First-principles data

Calculations on Ni6MnSb (#187) with PBEsol+DMFT (remark: not the ground state) yield a largest persistent d-electron local moment in the paramagnet of 3.640 μ_B and a largest instantaneous d-shell moment m_inst of 3.778 μ_B.
Calculations on NiCo5Fe6(10-10) surface (#164) (slab thickness = 3.4 Å) with PBEsol+DMFT yield a largest persistent d-electron local moment in the paramagnet of 2.763 μ_B and a largest instantaneous d-shell moment m_inst of 2.908 μ_B.
With PBEsol+DMFT, we obtain for a neutral Ga-on-Mn antisite (next to 4 Mn and 4 Rh) in Mn2RhGa (F-43m) (32-atom cell) (remark: not the ground state) a largest persistent d-electron local moment in the paramagnet of 3.489 μ_B and a largest instantaneous d-shell moment m_inst of 3.670 μ_B.
Calculations on a neutral Co vacancy in Ag3CuCo2Sn2 (R-3m) (32-atom cell) with PBEsol+DMFT yield a largest persistent d-electron local moment in the paramagnet of 0.412 μ_B and a largest instantaneous d-shell moment m_inst of 1.397 μ_B.